Calculated properties

β-Si3N4, Al–Hf complex (Al_Si–Hf_Si) by PBE0 (remark: some electrons of Al_Si–Hf_Si(-2) may be the host's own; some electrons of Al_Si–Hf_Si(-3) may be the host's own) -> transition level ε(2-/3-) measured from the VBM 5.74 eV
Tm(OH)2Cl in P21/m, (001) surface, ending in Cl over H by r2SCAN+rVV10 -> outward displacement of the outermost Cl atoms relative to the slab centre -0.06 angstrom
alpha-quartz SiO2 in P3221, C on O's site next to Mg on Si's site by HSE06 -> net spin magnetic moment m_s at defect charge -1 1 μ_B, net spin magnetic moment m_s at defect charge -2 2 μ_B
(10-11) rhombohedral IrLaBa3O6 surface in R-3c, no. 167, half a plane of Ir termination above O, from the bulk band edges by r²SCAN -> CBM depth below vacuum 1.37 eV
hexagonal Zn6Ce2Ge3 in P-62m, no. 189, Ge–Zn exchange defect, charge: 0 by r²SCAN -> total energy change on exchanging the positions of two nearby atoms 0.87 eV
LiMgAuSn in F-43m, (111) surface, ending in Li over Sn by r²SCAN -> electron work function 2.89 eV
(100) orthorhombic VSnO4 surface in Cmmm, no. 65, O termination above SnVO2 by r2SCAN+U -> E_CBM − E_SS (lowest unoccupied surface state) 0.14 eV, mean of the two principal surface stresses (tension positive) 1.5 N/m
tetragonal ScGeSbO6 in P42nm, no. 102, Ge-on-Sb antisite defect (Ge_Sb) by r2SCAN with HSE06 band edges (remark: further charges may be stable) -> transition level ε(0/-) measured from the VBM 0.97 eV, transition level ε(0/-) measured down from the CBM 2.82 eV